Computed values

underdense amorphous InGaZnO4 of density 5.24 g/cm³, O atom (bonded to 1 In, 1 Ga and 1 Zn; 3.33 Å from the defect) at interstitial H (charge -1; as H on metal; nearest metals Zn at 1.7 Å, Zn at 1.8 Å, Ga at 3.3 Å, In at 3.5 Å and In at 3.6 Å)
functional: LAK on r2SCAN geometries
remark: such values missed their lab check; a learned potential made the glass; usually not the lowest form at this charge; includes a lasting rearrangement of the glass
quadrupole coupling C_Q of ¹⁷O: 4.52 MHz

In2O3 in the amorphous phase, O atom (bonded to 3 In; 2.44 Å from the defect) at an O vacancy holding one H (charge +1; as H on metal; the missing O was bonded to 4 In; nearest metals In at 2.2 Å, In at 2.2 Å, In at 2.4 Å, In at 2.6 Å and In at 3.6 Å)
functional: LAK on r2SCAN geometries
remark: such values missed their lab check; a learned potential made the glass; includes a lasting rearrangement of the glass
quadrupole coupling C_Q of ¹⁷O: 5.66 MHz

amorphous 1:2:1 indium-gallium-zinc oxide, O atom (bonded to 3 Ga and 1 Zn at 1.92 to 2.21 Å), defect-free, quenched sample 1
functional: r2SCAN with semicore states
remark: such values missed their lab check; a learned potential made the glass
quadrupole coupling C_Q of ¹⁷O: 3.76 MHz

amorphous In-Ga oxide (In:Ga = 3:1), O atom (bonded to 3 In and 1 Ga; 3.95 Å from the defect) at interstitial H (charge -1; as H on metal; nearest metals In at 1.8 Å, In at 1.9 Å, Ga at 2.8 Å, Ga at 3.2 Å and In at 3.5 Å)
functional: LAK on r2SCAN geometries
remark: such values missed their lab check; a learned potential made the glass; usually not the lowest form at this charge
quadrupole coupling C_Q of ¹⁷O: 2.42 MHz

amorphous Ga-Zn oxide (Ga:Zn = 1:5), O atom (bonded to 2 Ga and 2 Zn; 3.49 Å from the defect) at an O vacancy (charge 0; the missing O was bonded to 1 Ga and 2 Zn; nearest metals Ga at 1.6 Å, Zn at 1.6 Å, Zn at 1.7 Å, Zn at 3.2 Å and Ga at 3.3 Å)
functional: HSE06 on r2SCAN geometries
remark: such values missed their lab check; a learned potential made the glass
quadrupole coupling C_Q of ¹⁷O: -1.88 MHz

amorphous In-Ga-O with In:Ga = 1:5, O atom (bonded to 3 Ga; 2.55 Å from the defect) at interstitial H (charge +1; as a hydroxyl; nearest metals Ga at 2.4 Å, Ga at 2.5 Å, In at 2.5 Å, Ga at 2.8 Å and Ga at 2.9 Å)
functional: HSE06 on r2SCAN geometries
remark: such values missed their lab check; a learned potential made the glass
quadrupole coupling C_Q of ¹⁷O: 5.77 MHz

amorphous 4:2:3 indium-gallium-zinc oxide, O atom (bonded to 3 In and 1 Zn; 2.88 Å from the defect) at an O vacancy holding one H (charge +1; as H on metal; the missing O was bonded to 1 In, 1 Ga and 2 Zn; nearest metals Zn at 1.8 Å, Zn at 2.1 Å, In at 2.5 Å, Ga at 2.9 Å and Zn at 3.4 Å)
functional: r2SCAN
remark: such values missed their lab check; a learned potential made the glass; the sign means little, as η is near 1
quadrupole coupling C_Q of ¹⁷O: -2.30 MHz
field-gradient asymmetry η: 0.93

amorphous In-Zn oxide (In:Zn = 2:1), O atom (bonded to 4 In at 2.05 to 2.44 Å), defect-free, quenched sample 2
functional: LAK on r2SCAN geometries
remark: such values missed their lab check; a learned potential made the glass
quadrupole coupling C_Q of ¹⁷O: 1.19 MHz

amorphous In-Zn oxide (In:Zn = 1:3), O atom (bonded to 1 In and 3 Zn at 1.95 to 2.05 Å), defect-free, quenched sample 2
functional: LAK on r2SCAN geometries
remark: such values missed their lab check; a learned potential made the glass
quadrupole coupling C_Q of ¹⁷O: -1.49 MHz

amorphous 3:1:1 indium-gallium-zinc oxide, O atom (bonded to 2 In, 1 Ga and 1 Zn at 1.94 to 2.21 Å), defect-free, quenched sample 2
functional: HSE06 on r2SCAN geometries
remark: such values missed their lab check; a learned potential made the glass
quadrupole coupling C_Q of ¹⁷O: 1.77 MHz

amorphous 2:2:1 indium-gallium-zinc oxide, O atom (bonded to 2 In, 1 Ga and 1 Zn; to 2 In and 1 Ga without the defect; 3.89 Å from the defect) at interstitial H (charge +1; as a hydroxyl; nearest metals Zn at 2.4 Å, Zn at 2.4 Å, In at 2.7 Å, In at 3.4 Å and Ga at 3.5 Å)
functional: HSE06 on r2SCAN geometries
remark: such values missed their lab check; a learned potential made the glass
quadrupole coupling C_Q of ¹⁷O: 3.94 MHz

amorphous Ga-Zn-O with Ga:Zn = 1:1, O atom (bonded to 1 Ga and 3 Zn at 1.95 to 2.15 Å), defect-free, quenched sample 1
functional: LAK on r2SCAN geometries
remark: such values missed their lab check; a learned potential made the glass
quadrupole coupling C_Q of ¹⁷O: -1.79 MHz

amorphous In-Ga-O with In:Ga = 2:1, O atom (bonded to 4 In; 3.23 Å from the defect) at interstitial H (charge -1; as a hydroxyl; nearest metals In at 2.5 Å, Ga at 2.5 Å, In at 2.6 Å, In at 2.6 Å and In at 2.9 Å)
functional: r2SCAN
remark: such values missed their lab check; a learned potential made the glass; it may ionize in a larger cell; metals trap two of the electrons, and in HSE06 such forms are almost never as stable as charge +1; includes a lasting rearrangement of the glass
quadrupole coupling C_Q of ¹⁷O: 3.73 MHz
field-gradient asymmetry η: 0.08

amorphous Ga-Zn-O with Ga:Zn = 5:1, O atom (bonded to 2 Ga and 1 Zn; 2.82 Å from the defect) at an O vacancy holding two H (charge 0; as two H on metals; the missing O was bonded to 3 Ga; nearest metals Ga at 1.6 Å, Ga at 2.0 Å, Ga at 2.1 Å, Ga at 3.5 Å and Ga at 3.5 Å)
functional: LAK on r2SCAN geometries
remark: such values missed their lab check; a learned potential made the glass
quadrupole coupling C_Q of ¹⁷O: 2.61 MHz

amorphous 2:1:2 indium-gallium-zinc oxide, O atom (bonded to 1 Ga and 3 Zn; 2.95 Å from the defect) at interstitial H (charge -1; as H on metal; nearest metals Zn at 1.6 Å, In at 2.1 Å, Zn at 2.5 Å, Ga at 2.5 Å and Zn at 3.2 Å)
functional: r2SCAN
remark: such values missed their lab check; a learned potential made the glass; usually not the lowest form at this charge; includes a lasting rearrangement of the glass
quadrupole coupling C_Q of ¹⁷O: -2.26 MHz
field-gradient asymmetry η: 0.80

amorphous Ga-Zn-O with Ga:Zn = 1:2, O atom (bonded to 1 Ga and 2 Zn; 2.95 Å from the defect) at interstitial H (charge +1; as a hydroxyl; nearest metals Zn at 2.3 Å, Ga at 2.4 Å, Ga at 2.8 Å, Zn at 3.0 Å and Zn at 3.1 Å)
functional: LAK on r2SCAN geometries
remark: such values missed their lab check; a learned potential made the glass; includes a lasting rearrangement of the glass
quadrupole coupling C_Q of ¹⁷O: 4.32 MHz

amorphous 2:1:1 indium-gallium-zinc oxide, O atom (bonded to 2 In, 1 Ga and 1 Zn; 2.53 Å from the defect) at an O vacancy (charge 0; the missing O was bonded to 3 In and 1 Ga; nearest metals In at 1.5 Å, In at 1.9 Å, Ga at 2.4 Å, In at 2.8 Å and Zn at 3.2 Å)
functional: r2SCAN
remark: such values missed their lab check; a learned potential made the glass; includes a lasting rearrangement of the glass
quadrupole coupling C_Q of ¹⁷O: -2.84 MHz
field-gradient asymmetry η: 0.64

amorphous 5:1:3 indium-gallium-zinc oxide, O atom (bonded to 2 In and 1 Ga; 3.48 Å from the defect) at interstitial H (charge +1; as a hydroxyl; nearest metals Zn at 2.4 Å, In at 2.6 Å, Ga at 2.6 Å, In at 2.8 Å and In at 3.1 Å)
functional: LAK on r2SCAN geometries
remark: such values missed their lab check; a learned potential made the glass
quadrupole coupling C_Q of ¹⁷O: 4.03 MHz

Ga2O3 in the amorphous phase, O atom (bonded to 3 Ga at 1.80 to 2.02 Å), defect-free, quenched sample 1
functional: r2SCAN with semicore states
remark: such values missed their lab check; a learned potential made the glass; the sign means little, as η is near 1
quadrupole coupling C_Q of ¹⁷O: 5.31 MHz

amorphous In-Zn-O with In:Zn = 5:1, O atom (bonded to 3 In; 3.99 Å from the defect) at an O vacancy holding two H (charge 0; as two H on metals; the missing O was bonded to 3 In; nearest metals In at 2.0 Å, In at 2.1 Å, In at 2.3 Å, In at 2.8 Å and In at 3.3 Å)
functional: r2SCAN
remark: such values missed their lab check; a learned potential made the glass
quadrupole coupling C_Q of ¹⁷O: 5.29 MHz
field-gradient asymmetry η: 0.47

amorphous 1:1:2 indium-gallium-zinc oxide, O atom (bonded to 1 In and 3 Zn; 3.55 Å from the defect) at interstitial H (charge +1; as a hydroxyl; nearest metals Zn at 2.4 Å, Zn at 2.6 Å, Zn at 2.9 Å, In at 2.9 Å and In at 3.4 Å)
functional: LAK on r2SCAN geometries
remark: such values missed their lab check; a learned potential made the glass; the sign means little, as η is near 1
quadrupole coupling C_Q of ¹⁷O: 1.13 MHz

amorphous In-Ga-O with In:Ga = 1:1, O atom (bonded to 2 In and 2 Ga at 1.83 to 2.58 Å), defect-free, quenched sample 2
functional: LAK on r2SCAN geometries
remark: such values missed their lab check; a learned potential made the glass
quadrupole coupling C_Q of ¹⁷O: 3.65 MHz

amorphous 1:1:4 indium-gallium-zinc oxide, O atom (bonded to 1 In, 1 Ga and 1 Zn at 1.85 to 1.99 Å), defect-free, quenched sample 3
functional: r2SCAN with semicore states
remark: such values missed their lab check; a learned potential made the glass
quadrupole coupling C_Q of ¹⁷O: 5.32 MHz

amorphous 10:1:1 indium-gallium-zinc oxide, O atom (bonded to 3 In; to 4 In without the defect; 2.74 Å from the defect) at interstitial H (charge -1; as a hydroxyl; nearest metals In at 2.4 Å, In at 2.5 Å, In at 2.6 Å, In at 2.9 Å and In at 3.1 Å)
functional: r2SCAN
remark: such values missed their lab check; a learned potential made the glass; it may ionize in a larger cell; metals trap two of the electrons, and in HSE06 such forms are almost never as stable as charge +1
quadrupole coupling C_Q of ¹⁷O: -3.06 MHz
field-gradient asymmetry η: 0.69

amorphous In-Zn-O with In:Zn = 1:2, O atom (bonded to 2 In and 2 Zn; 2.64 Å from the defect) at an O vacancy (charge 0; the missing O was bonded to 2 In and 3 Zn; nearest metals Zn at 2.0 Å, In at 2.0 Å, Zn at 2.1 Å, In at 2.2 Å and Zn at 2.5 Å)
functional: r2SCAN
remark: such values missed their lab check; a learned potential made the glass; it may ionize in a larger cell
quadrupole coupling C_Q of ¹⁷O: -2.06 MHz
field-gradient asymmetry η: 0.41

amorphous 1:3:2 indium-gallium-zinc oxide, O atom (bonded to 2 Ga and 1 Zn at 1.84 to 1.93 Å), defect-free, quenched sample 4
functional: HSE06 on r2SCAN geometries
remark: such values missed their lab check; a learned potential made the glass
quadrupole coupling C_Q of ¹⁷O: 4.92 MHz

amorphous In-Zn-O with In:Zn = 1:1, O atom (bonded to 3 In; to 4 In without the defect; 2.15 Å from the defect) at an O vacancy (charge +2; the missing O was bonded to 4 In; nearest metals In at 2.1 Å, In at 2.3 Å, In at 2.3 Å, In at 2.6 Å and Zn at 3.0 Å)
functional: r2SCAN
remark: such values missed their lab check; a learned potential made the glass
quadrupole coupling C_Q of ¹⁷O: 4.22 MHz
field-gradient asymmetry η: 0.44

amorphous 2:1:3 indium-gallium-zinc oxide, O atom (neighbours Zn at 2.10 Å (which has 5 O), In at 2.20 Å (5 O), In at 2.27 Å (5 O), In at 2.33 Å (6 O); 2.66 Å from the defect) at an O vacancy (charge +2; the missing O was bonded to 2 In and 2 Zn; nearest metals Zn at 2.5 Å, Zn at 2.5 Å, In at 2.5 Å, In at 3.0 Å and Zn at 3.1 Å)
functional: HSE06 on r2SCAN geometries
remark: such values missed their lab check; a learned potential made the glass; the sign means little, as η is near 1
quadrupole coupling C_Q of ¹⁷O: 1.97 MHz
field-gradient asymmetry η: 0.93